First-principles data

## amorphous H38N32Si16B14 at 2.545 g/cm³
r²SCAN results
remark: a learned potential made the glass
zero-frequency dielectric constant: 8.56

## a-Ge–P–Te–S (32 at.% Ge, 12 at.% P, 18 at.% Te and 38 at.% S)
r²SCAN results
remark: a learned potential made the glass
zero-frequency dielectric constant: 13.3

## a-HfSiAlON (17 at.% Hf, 11.5 at.% Si, 11.1 at.% Al, 33.8 at.% O and 26.6 at.% N)
r²SCAN results
remark: a learned potential made the glass
zero-frequency dielectric constant: 15.0

## amorphous germanium niobium tantalum hafnium oxide (Nb/(Ge+Nb+Ta+Hf) = 0.26, Ta/(Ge+Nb+Ta+Hf) = 0.24, Hf/(Ge+Nb+Ta+Hf) = 0.2)
r²SCAN results
remark: a learned potential made the glass
zero-frequency dielectric constant: 13.8

## a-SiCaON (23 at.% Si, 22.1 at.% Ca, 28.6 at.% O and 26.4 at.% N)
r²SCAN results
remark: a learned potential made the glass
zero-frequency dielectric constant: 11.9

## a-Ge–Te–S (35 at.% Ge, 27 at.% Te and 38 at.% S)
r²SCAN results
remark: a learned potential made the glass
zero-frequency dielectric constant: 12.4

## a-IGZO (Zn:Ga:In = 71:15:14)
r²SCAN results
remark: a learned potential made the glass
zero-frequency dielectric constant: 13.0

## a-SiAlON (28.9 at.% Si, 12.4 at.% Al, 23.5 at.% O and 35.2 at.% N)
r²SCAN results
remark: a learned potential made the glass
zero-frequency dielectric constant: 7.60

## a-AlSiON (20.3 at.% Al, 20.3 at.% Si, 35.6 at.% O and 23.7 at.% N)
r²SCAN results
remark: a learned potential made the glass
zero-frequency dielectric constant: 8.29

## a-SiYON (28.5 at.% Si, 9 at.% Y, 46.9 at.% O and 15.6 at.% N)
r²SCAN results
remark: a learned potential made the glass
zero-frequency dielectric constant: 8.50

## amorphous zirconium niobium oxide (Nb/(Zr+Nb) = 0.17)
r²SCAN results
remark: a learned potential made the glass
zero-frequency dielectric constant: 24.2

## a-Ge–Sb–Te–Se (15 at.% Ge, 21 at.% Sb, 29 at.% Te and 35 at.% Se)
r²SCAN results
remark: a learned potential made the glass
zero-frequency dielectric constant: 20.9